Simulation summary

Within r²SCAN+rVV10, the (011) face of orthorhombic AlZnRbF₆ (Pnma, orthorhombic) (remark: from the mean of two faces 0.7 eV apart; about 0.4 eV less on a face of like energy) is found to have a semi-local DFT ionization potential (IP) of 8.16 eV and a semilocal EA of 2.32 eV.

Within r²SCAN+rVV10, the (001) face of tetragonal SnCd₂S₄ (I-4, tetragonal) is found to have a semi-local DFT ionization potential (IP) of 6.12 eV and a semilocal EA of 4.28 eV.

The (001) surface of Na6Nb5MoOF35 (P1) was studied in r²SCAN+rVV10 (remark: from the mean of two unlike faces), where its semi-local DFT ionization potential (IP) equals 10.50 eV and its semilocal EA equals 6.41 eV.

The (1-11) surface of Rb4MgO3 (P-1) was studied in r²SCAN+rVV10 (remark: about 0.7 eV more on a face of like energy), where its semi-local DFT ionization potential (IP) equals 1.11 eV and its semilocal EA equals -1.62 eV.

The (001) face of monoclinic AlPdF₇ (P2₁/c, monoclinic) was studied in r²SCAN+rVV10, where its semi-local DFT ionization potential (IP) equals 10.19 eV and its semilocal EA equals 9.28 eV.

The (100) surface of VBO4 (I-4) was studied in r²SCAN+rVV10, where its semi-local DFT ionization potential (IP) equals 9.20 eV and its semilocal EA equals 5.85 eV.

The (0001) face of hexagonal Sc₄LiNa₂RbO₈ (P6₃/mmc, hexagonal) was studied in DFT-r2SCAN, where its semi-local DFT ionization potential (IP) equals 1.09 eV and its semilocal EA equals -3.10 eV.

The (110) face of orthorhombic CuCl₂ (Pnnm, orthorhombic) was studied in r²SCAN+rVV10, where its semi-local DFT ionization potential (IP) equals 7.35 eV and its semilocal EA equals 6.25 eV.